Simulation summary

When a surface Zr atom (bonded to 6 O, and to O of the adsorbate; 1.6 Å below the adsorbate-free surface's top heavy atom) beside intact adsorbed N2O on ZrO2(-111) (monoclinic, hydroxylated, bridging OH at 4.5 nm⁻²) (areal coverage of 0.75 per square nanometer) is calculated with PBEsol ΔSCF on r2SCAN+rVV10 geometries (remark: its lab check passed, but had no case like this; its calibration, in a metal, may not carry over; less sure for a transition metal in a compound), the E_B(Zr 3d5/2) (adsorbate-free surface E_vac = 0, calibrated to one experimental line) is 185.63 eV.